Calculated properties

Formula, Space group, Case, Theory, Remark, Density of states within about 0.2 eV of the Fermi level [states/eV per atom]
C2CrMo, "P-3m1, trigonal", "(10-10)-oriented surface, film 9.7 angstroms in thickness", PBE+D2, doubtful, 0.533